Computed values

Crystal & Space group & Theory & Drude plasma frequency [eV] & Root-mean-square Fermi velocity [×10⁵ m/s] & ρ·λ [×10⁻¹⁶ Ω m²] & Minimum plasma frequency [eV] & Plasma frequency along the direction where it is highest [eV] & Best-axis ρλ [×10⁻¹⁶ Ω m²] \\
\hline
MgCoSi & P4/nmm, #129 & r2SCAN & 4.97 & 6.06 & 12.8 & 4.79 & 5.30 & 11.6 \\